First-principles data

1. grain-boundary diffusion of the Al self-interstitial atom in CsCl-type RuAl along the Σ3 (111) symmetric [1-10] tilt boundary: RPBE (remark: not checked against measurements; the defect's lowest form includes an antisite, and might come apart) segregation energy from the same defect in bulk RuAl (negative if bound) -3.78 eV
2. diffusion of the Al vacancy along the coincidence interface of RuAl(110) with Ti(0001), 10:18 coincidence cell, rotation angle 5.3°, Ti strained by -2.2% and -4.2%: r²SCAN (remark: this method missed its lab check; an idealized interface; metastable, as the host can rebuild around the defect; not relaxed in its magnetic state) segregation energy from the same defect in bulk RuAl (negative if bound) -0.77 eV